Computed values

r2SCAN+rVV10 predicts that a neutral Ta vacancy (site 4 of 4) in monoclinic Ta4WTe10 in Cm, No. 8 (45-atom supercell, referenced to the pure elements) has a formation energy of 2.9 eV. PBEsol+SOC predicts that tetragonal HfNbMn2 in P4/mmm, No. 123 has a DOS near E_F (about ±0.2 eV) of 0.776 states/eV per atom, a highest spin magnetic moment among all atomic sites of 0.312 Bohr magnetons and a largest magnitude of the atomic orbital moment μ_L of 0.006 Bohr magnetons. HSE06 gives Tl2HgGeBr6 in R3 a theoretical widest DOS gap near the Fermi level E_F of 1.248 eV and a theoretical E_LUMO − E_HOMO of 1.248 eV. DD-PBE0 predicts that substitutional N on the O site (site 4 of 4) in monoclinic MgO8Cl2 in P21/c, No. 14 (1 out of 32) (remark: doubtful) has a theoretical widest DOS gap near the Fermi level E_F of 5.742 eV. PBEsol predicts that rhombohedral Y5N in R-3m, No. 166 has a formation energy per atom of -0.6 eV per atom. MACE-MPA-0 (machine-learned potential) gives monoclinic Na2NiPbO4 in P2/m, No. 10 a bulk modulus B of 90 GPa. HSE06 gives Co substituting for Ir in IrAl3 in P63/mmc (12.5% Co) a DOS near E_F (about ±0.4 eV) of 0.172 states/eV per atom. PBEsol predicts that the (010) monoclinic ScBi2S4Cl surface in C2/m, No. 12 (5.9 Å slab) has an ionization potential (IP) of 5.5 eV. r2SCAN predicts that a neutral Ba vacancy (3-fold site) in Ba2GeNAs in P21/m (40-atom cell) has an average outward displacement of the defect's nearest neighbors of 0.302 Å and a maximum change in position of a host atom of 0.357 Å. PBEsol predicts that monoclinic Pd2Au7CuSn6 in Pm, No. 6 has a DOS near E_F (about ±0.4 eV) of 0.355 states/eV per atom. PBEsol predicts that a neutral Te vacancy in AgAlSnTe4 in I-4 (35-atom cell) has an average outward displacement of the defect's nearest neighbors of -0.110 Å and a maximum change in position of a host atom of 0.803 Å. r2SCAN predicts that neutral O in an interstitial position in tetragonal MgIrCu2 in P4/mmm, No. 123 (calculated in a cell of 32 atoms) has a DOS near E_F (about ±0.4 eV) of 0.439 states/eV per atom. r2SCAN+D3(BJ) gives neutral H in an interstitial position in trigonal HfSnS2Te2 in P-3m1, No. 164 (24-atom supercell, referenced to the pure elements) a formation energy of 0.8 eV. r2SCAN gives a neutral Al vacancy (site 1 of 4) in triclinic In2Al4N3P3 in P1, No. 1 (calculated in a cell of 24 atoms) a maximum change in position of a host atom of 1.051 Å. r2SCAN predicts that a neutral B-on-C antisite in LaB2C in R-3m (48-atom cell) has a DOS near E_F (about ±0.4 eV) of 0.278 states/eV per atom. BLYP+D3(BJ) gives substitutional S on the Se site (site 1 of 3) in a sheet of gallium monoselenide (1 out of 18) an E_vac − E_CBM of 3.3 eV. r2SCAN+SOC predicts that the (110) tetragonal MgHfZrZn surface in P4mm, No. 99 (4.4 Å slab) has a surface energy σ of 1.5 J m-2. SOGGA predicts that substitutional Ti on the Sc site (next to 2 As, 3 Sb and 1 Te) in monoclinic Sc4Sb2AsTe in P2/m, No. 10 (1 out of 16) (remark: doubtful: it includes the strain energy of another functional's geometry) has a substitutional energy of 1.5 eV. PET-OMAD-S (machine-learned potential) predicts that orthorhombic Pb4S3Se in Pmmn, No. 59 has a formation energy per atom of -0.5 eV per atom. HISS gives the (010) surface of Ga3NPSb in Cm (7.5 Å film) an E_vac − E_CBM of 3.4 eV. HSE06 predicts that substitutional Zn on the Ta site in WC-type tantalum(III) nitride (1 out of 18) has a substitutional energy of 4.9 eV. LDA predicts that the (11-20) surface of InGa4P5 in R3m (7.8 Å film) has an E_vac − E_CBM of 4.4 eV. PBEsol gives substitutional Ag on the Mo site in rhombohedral Mo3Se4 in R-3, No. 148 (1 out of 12) a substitutional energy of 1.9 eV. HSE06 predicts that the (001) orthorhombic ScPtAl surface in Pnma, No. 62 (11.3 Å slab) (remark: doubtful: it includes the strain energy of another functional's geometry) has a surface energy σ of 1.8 J m-2.